Computed values

Calculations on the second intermediate in the aqueous cleavage of the Sc-O bond of Sc(OH)F(H<sub>2</sub>O)-OSc(OH)<sub>2</sub>(H<sub>2</sub>O) (a cluster model of Sc<sub>2</sub>O<sub>3</sub>) by H<sub>2</sub>O<sub>2</sub> (keeping its O-O bond) (3 further explicit waters, etchant at 1 mol/L, a path on which the metal first binds the new group; at this point: with the bond whole and a new group other than water on the metal) with B3LYP-D4/C-PCM yield a scandium–oxygen separation along the bond to the leaving group of 2.097 Å.